First-principles data

Within r²SCAN+rVV10, Bi2SnO4 in P1 is found to have a volume of 17.2 Å³ per atom. Ti2MoAs5 in C2/m (no spin) was studied in r²SCAN+rVV10, where its volume equals 18.3 Å³ per atom. Within r²SCAN+U, trigonal cobalt indium oxide CoInO3 in P31c, No. 159 (no spin) is found to have a volume of 10.6 Å³ per atom. Within r²SCAN+rVV10, triclinic Bi2PN in P1, No. 1 is found to have a volume of 25.5 Å³ per atom. Within r2SCAN meta-GGA, orthorhombic Mg-Hf-Zn compound MgHfZn2 in Pmm2, No. 25 is found to have a volume of 18.0 Å³ per atom. tetragonal NiBSb2 in P-4m2, No. 115 was studied in r²SCAN+rVV10, where its volume equals 18.1 Å³ per atom. Within r²SCAN+rVV10, monoclinic lanthanum gallium phosphide La3GaP4 in P2_1/m, No. 11 is found to have a volume of 24.3 Å³ per atom. orthorhombic yttrium zinc oxide Y2Zn2O5 in Pnma, No. 62 was studied in r2SCAN meta-GGA, where its volume equals 12.6 Å³ per atom. Within r²SCAN+U, tetragonal Ti2SiO6 in P4_2/mnm, No. 136 is found to have a volume of 9.5 Å³ per atom. Co3FeF12 in P-1 was studied in r²SCAN+U, where its volume equals 14.2 Å³ per atom. orthorhombic zinc tin antimonide ZnSn2Sb2 in F222, No. 22 was studied in r²SCAN+rVV10, where its volume equals 31.8 Å³ per atom. Within r2SCAN meta-GGA, monoclinic yttrium copper hafnium oxide Y2CuHfO6 in Pc, No. 7 is found to have a volume of 12.1 Å³ per atom. monoclinic Ag2TaXeF11 in Cm, No. 8 was studied in r²SCAN+rVV10, where its volume equals 14.9 Å³ per atom. tetragonal palladium sulfide Pd2S in P4_12_12, No. 92 was studied in r²SCAN+rVV10, where its volume equals 15.8 Å³ per atom. Within r²SCAN+rVV10, monoclinic Cr(NH3)4O(OH)·2H2O in Cm, No. 8 is found to have a volume of 7.6 Å³ per atom. monoclinic titanium tantalum carbide Ti2TaC in C2/m, No. 12 was studied in r2SCAN meta-GGA, where its volume equals 14.7 Å³ per atom. Within r²SCAN+rVV10, Ba3YN3 in P21/c is found to have a volume of 23.3 Å³ per atom. tetragonal iridium vanadium oxide Ir2VO6 in P4_2/mnm, No. 136 was studied in r2SCAN meta-GGA, where its volume equals 10.4 Å³ per atom. Within r2SCAN meta-GGA, Co2Sn2Ge in P6/mmm (no spin) is found to have a volume of 18.9 Å³ per atom. trigonal FeGaAlRhO6 in P3m1, No. 156 was studied in r²SCAN+U, where its volume equals 10.2 Å³ per atom. monoclinic calcium magnesium vanadium oxide CaMg9V5O15 in Cm, No. 8 was studied in r²SCAN+U, where its volume equals 9.8 Å³ per atom. Within r²SCAN+rVV10, TeI2 in I41/amd is found to have a volume of 44.2 Å³ per atom. Within r²SCAN+rVV10, AuSb4P5 in P1 is found to have a volume of 24.7 Å³ per atom. Bi2MnHfS6 in C2/m was studied in r²SCAN+rVV10, where its volume equals 22.9 Å³ per atom.